{"formula": "dangling bond on a Ga atom bonded to three N, with Cl added, near the interface of Si3N4 on the polar orientations of Al0.25Ga0.75N", "case": "0.6 Å into Al0.25Ga0.75N from its metal-face (0001) plane, which forms interface 1 with Si3N4", "xc": "HSE06", "remark": "one site in one model; a metastable level; the glass itself may hold the carrier; a lower structure may be missing; the passivant also bonds to other atoms; the carrier is trapped on other atoms nearby; this method missed its lab check", "thermodynamic charge transition level ε(+1/0) referenced to the Al0.25Ga0.75N valence band maximum [eV]": 0.81}